First-principles data

RbGe3NbO9 in P-6c2 by r²SCAN+rVV10 -> E<sub>form</sub> -2.18 eV/atom
Pb5Zn8S8 in P3m1 by r2SCAN -> E<sub>form</sub> -0.69 eV/atom
TiMoGeB2 in P3m1 by r2SCAN -> E<sub>form</sub> -0.63 eV/atom
NaSnP in P63mc by r2SCAN -> E<sub>form</sub> -0.40 eV/atom